First-principles data

| Formula | Symmetry | System | Theory | Remark | Result | measured |
|---|---|---|---|---|---|---|
| half-Heusler ScNiSb | - | at 10 GPa | DFT-PBEsol | without LO-TO splitting | highest optical phonon frequency at Γ 282 cm-1 | - |
| ZnO | F-43m | at 4 GPa | DFT (LDA) | - | computed bandgap 0.74 eV | ZnO (zinc blende, F-43m) at ambient pressure: band gap = 3.27 eV |
| hexagonal zinc monosulfide | - | +1.6% biaxial strain in the (0001) plane, other dimensions held | HSE03 | - | computed direct gap E$_{g}$,dir 3.210 eV | unstrained ZnS (2H, P63mc): band gap = 3.91 eV (2 K, gap at Gamma) |
| trigonal NiCuAl | P3m1 | - | PET-OMat-S (machine-learned potential) | without LO-TO splitting | highest optical phonon frequency at Γ 337 cm-1 | - |